| Compound | Symmetry | Method | ρ [g/cc] | ΔE vs. competing phases [meV/atom] | Cohesion energy [eV/atom] |
|---|---|---|---|---|---|
| Ag<sub>2</sub>NiF<sub>4</sub> | Pbam, #55 | r2SCAN meta-GGA | 6.48 | 1 | 3.63 |